Calculated properties

K3Ca2F7 (I4/mmm) was studied in PET-MAD-S 1.6 (machine-learned potential), where its G$_{VRH}$ equals 25.02 GPa, its isotropic Young's modulus in the Voigt–Reuss–Hill (VRH) scheme equals 63.70 GPa, its second-order elastic constant C$_{11}$ equals 112.4 GPa, its second-order elastic constant C$_{12}$ equals 12.75 GPa, its second-order elastic constant C$_{13}$ equals 17.41 GPa and its second-order elastic constant C$_{33}$ equals 101.5 GPa. SnCdNaKS$_{4}$ (I$\bar{4}$) was studied in PET-MAD-S 1.6 (machine-learned potential), where its G$_{VRH}$ equals 11.64 GPa, its isotropic Young's modulus in the Voigt–Reuss–Hill (VRH) scheme equals 30.67 GPa, its second-order elastic constant C$_{11}$ equals 67.68 GPa, its second-order elastic constant C$_{12}$ equals 28.48 GPa, its second-order elastic constant C$_{13}$ equals 21.40 GPa and its second-order elastic constant C$_{33}$ equals 22.46 GPa. AlZnY$_{2}$ (P4/mmm) was studied in PET-OMAD-S (machine-learned potential), where its G$_{VRH}$ equals 34.50 GPa, its isotropic Young's modulus in the Voigt–Reuss–Hill (VRH) scheme equals 86.85 GPa, its second-order elastic constant C$_{11}$ equals 83.77 GPa, its second-order elastic constant C$_{12}$ equals 45.70 GPa, its second-order elastic constant C$_{13}$ equals 49.64 GPa and its second-order elastic constant C$_{33}$ equals 82.64 GPa. BeSiP$_{2}$ (Pna2$_{1}$) was studied in SevenNet-0 (machine-learned potential), where its G$_{VRH}$ equals 30.10 GPa, its isotropic Young's modulus in the Voigt–Reuss–Hill (VRH) scheme equals 81.04 GPa, its Hill-averaged Poisson ratio equals 0.346, its longitudinal sound speed in the polycrystalline material equals 7.234 km s⁻¹, its v$_{t}$ (polycrystal) equals 3.509 km s⁻¹ and its θ$_{D}$ from the mean sound velocity equals 458.2 K. Within rVV10, TiSn3S5Se3 (P3m1) is found to have a G$_{VRH}$ of 18.95 GPa, an isotropic Young's modulus in the Voigt–Reuss–Hill (VRH) scheme of 48.38 GPa, a second-order elastic constant C$_{11}$ of 109.0 GPa, a second-order elastic constant C$_{12}$ of 31.63 GPa and a second-order elastic constant C$_{13}$ of 14.79 GPa. ordered Zn$_{0.2}$Cd$_{0.8}$Se (I$\bar{4}$) was studied in PET-OMAD-S (machine-learned potential), where its G$_{VRH}$ equals 17.36 GPa, its isotropic Young's modulus in the Voigt–Reuss–Hill (VRH) scheme equals 47.02 GPa, its second-order elastic constant C$_{11}$ equals 72.17 GPa, its second-order elastic constant C$_{12}$ equals 41.59 GPa, its second-order elastic constant C$_{13}$ equals 46.89 GPa and its second-order elastic constant C$_{33}$ equals 67.36 GPa. Within PET-OMat-S (machine-learned potential), ordered Mg$_{0.25}$Zn$_{0.75}$Se (P3m1) is found to have a G$_{VRH}$ of 23.48 GPa, an isotropic Young's modulus in the Voigt–Reuss–Hill (VRH) scheme of 61.26 GPa, a second-order elastic constant C$_{11}$ of 85.96 GPa, a second-order elastic constant C$_{12}$ of 39.08 GPa, a second-order elastic constant C$_{13}$ of 30.35 GPa and a second-order elastic constant C$_{33}$ of 98.60 GPa. Within r2SCAN meta-GGA, HgPbSe (P3m1) is found to have a G$_{VRH}$ of 8.24 GPa, an isotropic Young's modulus in the Voigt–Reuss–Hill (VRH) scheme of 21.83 GPa, a second-order elastic constant C$_{11}$ of 45.84 GPa, a second-order elastic constant C$_{12}$ of 20.15 GPa and a second-order elastic constant C$_{13}$ of 15.58 GPa.